Formula  Symmetry  Functional  Result
Cs2Cu3NiF10  No. 2  r²SCAN+U  volume 15.4 Å³/atom
Hf2Zr2Pd  No. 12  r2SCAN  volume 20.7 Å³/atom
4Hb-tantalum disulfide  -  r²SCAN+rVV10  electronic DOS at the Fermi energy 0.41 per eV per atom
Mg3Pt4Si2  C2/m  r2SCAN  plasma energy ħω_p 5.44 eV; square root of the mean-square Fermi velocity 8.31 ×10⁵ m/s; product of resistivity and mean free path 14.4 ×10⁻¹⁶ Ω m²; lowest plasma frequency ω_p 4.40 eV; Drude plasma energy (maximum over directions) 6.47 eV; ρλ product along the best axis 10.1 ×10⁻¹⁶ Ω m²